Computed values

Q: What does r²SCAN+SOC give for a Sb_Ca center in Ca3 S8 Sn1 Sr3 (space group No. 166) (1 in every 6 substituted)?
A: The calculated widest gap in the density of states around E_F is 0.911 eV and the calculated energy gap between occupied and unoccupied states is 0.000 eV.

Q: What does HSE give for a Cl_O center (3-fold site) in Bi1 Na2 O4 Sb1 (space group No. 5) (1 in every 16 substituted)?
A: The calculated widest gap in the density of states around E_F is 1.982 eV and the calculated energy gap between occupied and unoccupied states is 0.000 eV.

Q: What does TASK give for Nb1 Pd1(110) (space group No. 123) (film thickness 9.8 Å)?
A: The work function is 3.7 eV.

Q: What does HISS+SOC give for Hf1 Ir1 Pd1 Sc1(110) (space group No. 216) (film thickness 9.2 Å)?
A: The calculated bandgap energy is 0.0 eV.

Task: estimate the rVV10 result for Cl2 Ge1 Y2 (space group No. 166) (remark: without LO-TO splitting).
Answer: top zone-centre optical mode 237 cm-1

Q: What does LDA give for TiNb3C2N2 (space group I4/mmm)?
A: The calculated bandgap energy is 0.0 eV.

Task: estimate the HSE result for V2 W1 (space group No. 164) (remark: doubtful: it includes the strain energy of another functional's geometry).
Answer: E_form -0.1 eV atom⁻¹

Task: estimate the vdW-DF-cx result for Bi1 La1 Y1 (space group No. 139).
Answer: calculated bandgap energy 0.0 eV